compound & symmetry & case & theory & remark & result \\
\hline
hexagonal Cr1 O2 Sn1 & P6$_{3}$/mmc, no. 194 & point defect Cu$_{\mathrm{Cr}}$, 1/8 substitution & r²SCAN & doubtful: the run may have ended in a false, metastable or unconverged electronic or spin state & density of electronic states g(E) within roughly 0.4 eV on either side of the Fermi level 0.187 states/eV per atom; degree of spin polarisation around E$_{F}$ -19.82 %; cell spin magnetic moment 21.69 Bohr magnetons \\
orthorhombic Ce1 Ga6 Ir2 La1 & Amm2, no. 38 & - & PET-OMat-S (machine-learned potential) & - & transverse acoustic velocity v$_{T}$ in polycrystalline form 1.545 km s⁻¹; Debye temperature derived from elastic moduli 191.5 K \\
trigonal Co1 Cu3 In6(11$\bar{2}$0) slab & P3m1, no. 156 & 4.5 Å thick film & HSE & - & theoretical bandgap energy 0.00 eV \\
orthorhombic Pt2 Ru5(010) slab & Immm, no. 71 & 7.6 Å thick film & GGA-PBEsol & - & vacuum work function 5.17 eV \\
HgO & P3221 & Sb substituting for Hg, 1 in 12 & r2SCAN+rVV10 & - & lattice constant a 3.536 Å; unit-cell edge length c 8.759 Å \\
Zr2Pd2AlSb & I-42d & (110) surface, 8.8 Å film & GGA-PBEsol & - & theoretical bandgap energy 0.00 eV \\
Cd5S4Se & I-4 & (100) surface, 9.3 Å film & r²SCAN & - & CBM depth below vacuum 4.61 eV \\
hexagonal As1 Mo1(11$\bar{2}$0) slab & P$\bar{6}$m2, no. 187 & 8.3 Å thick film & LDA & - & density of electronic states g(E) within roughly 0.2 eV on either side of the Fermi level 0.863 states/eV per atom \\